Computed values

At the HSE06@PBE level, a slab cut parallel to the (100) plane of sodium hydrosulfide (NaHS) (~11 Å thick, indexed on the ordered crystal's axes, outermost Na replaced by Li) shows an ionization potential of 6.5 eV.